Simulation summary

BaInAs [P3m1] by SevenNet-0+D3(BJ) (machine-learned potential) (remark: without LO-TO splitting) => highest phonon wavenumber at q = 0 (without LO–TO splitting) 133 cm-1
In3GaTe2Se2 [Cm], uniaxially strained by -0.5% along [100] by PBE+D3(BJ) => average volume per atom 30.9 Å³/atom
Sn2Bi2Se5 [Cm] by DFT-PBE => average volume per atom 30.6 Å³/atom
In3GaS4 [Cm] by HSE06@PBE => calculated lowest direct bandgap 1.560 eV
GaAl5Sb6 [Cm] by HSE06@PBE => calculated band gap 1.41 eV
NbPtNi2Si4 [Pm] by DFT-PBEsol => calculated band gap 0.00 eV
Cd4SSeTe2 [Pm] by PET-OMat-S (machine-learned potential) (remark: without LO-TO splitting) => highest phonon wavenumber at q = 0 (without LO–TO splitting) 242 cm-1
2H delafossite silver indium oxide, (0001) in-plane biaxial strain of -1% by DFT-PBE => strain energy 1.873 meV per atom, half-trace of the in-plane stress tensor (compression negative) -1.897 GPa
Sr4RhTaO8 [C2/m], +6.75% shear strain between [100] and [010] by DFT-PBEsol => strain energy 11.85 meV per atom, τ 4.030 GPa
B2AsSb [P3m1], (0001) in-plane biaxial strain of -1.6% by PW91 => calculated lowest direct bandgap 1.329 eV
Pb6SSe2Te3 [C2] by DFT-HSE06 => calculated band gap 1.04 eV
TaNbO5 [P2/m], -0.75% uniaxial strain along [010] by DFT-PBEsol => distance from O to its farthest first-shell neighbor 1.919 Å, mean transverse normal strain -0.234 %